DFT results

formula	symmetry	system	method	result
CoCu6Al7	P2/m	-0.75% biaxial strain in the (001) plane	r2SCAN	d_max from Cu to its first coordination shell 3.057 angstrom; out-of-plane strain ε⊥ for the (001) orientation 0.964 %
Al1 La2 O6 Sc1	C2/m, no. 12	-	WC	volume 12.0 Å3/atom
Ge1 Ru2	P6_3/mmc, no. 194	using the Co2Ge cell parameters	BEEF-vdW	N(E) within ~0.2 eV of EF 1.136 states/eV per atom
Hf1 O8 Ti3	Cm, no. 8	(100) biaxial strain, ε = +2%	r2SCAN	d_max from Hf to its first coordination shell 2.104 angstrom; out-of-plane strain ε⊥ for the (100) orientation -2.473 %